Computed values

[r²SCAN] tetragonal NaSnN (space group P4/nmm, tetragonal): ρ = 4.38 g cm⁻³, energy of cohesion = 2.75 eV/atom, DOS at E_F = 0.211 per eV per atom
[r²SCAN] orthorhombic AlB4 (space group Pnma, orthorhombic): ρ = 2.70 g cm⁻³, energy above the convex hull of competing phases = 151 meV atom⁻¹, energy of cohesion = 5.57 eV/atom, DOS at E_F = 0.16 per eV per atom
[r²SCAN] trigonal Ir28Zn28B (space group P3, trigonal): ρ = 15.28 g cm⁻³, energy above the convex hull of competing phases = 50 meV atom⁻¹, energy of cohesion = 4.51 eV/atom, DOS at E_F = 0.35 per eV per atom
[r²SCAN] hexagonal Hf2Te (space group P63/mmc, hexagonal): ρ = 11.41 g cm⁻³, energy above the convex hull of competing phases = 85 meV atom⁻¹, energy of cohesion = 5.49 eV/atom, DOS at E_F = 0.35 per eV per atom
[r²SCAN] rhombohedral K7LaRhTa7O24 (space group R3m, rhombohedral): ρ = 7.07 g cm⁻³, energy above the convex hull of competing phases = 5 meV atom⁻¹, energy of cohesion = 6.34 eV/atom
[r2SCAN+rVV10] rhombohedral InNb2S4 (space group R-3m, rhombohedral): ρ = 5.11 g cm⁻³, energy above the convex hull of competing phases = 47 meV atom⁻¹, energy of cohesion = 5.20 eV/atom, DOS at E_F = 0.48 per eV per atom
[r2SCAN+rVV10] kotulskite (PdTe) (space group P63/mmc): ρ = 9.04 g cm⁻³, energy above the convex hull of competing phases = 15 meV atom⁻¹, energy of cohesion = 3.81 eV/atom, DOS at E_F = 0.52 per eV per atom; vs experimental value: density 9.18 g/cm³ (kotulskite, nickeline type), cohesive energy 626 kJ/mol (heats of formation)
[r2SCANh] monoclinic LiMg5Nb5O17(SO4) (space group Cc, monoclinic): ρ = 3.70 g cm⁻³, energy above the convex hull of competing phases = 95 meV atom⁻¹